Computed values

B20 nickel monosilicide [P213], Ir_Si, 1 out of 16
functional: HSE06
density of states within about 0.4 eV of the Fermi level: 0.234 states/eV per atom

ordered TiMo4Ge1.5Si1.5 [P1]
functional: TM
density of states within about 0.4 eV of the Fermi level: 0.583 states/eV per atom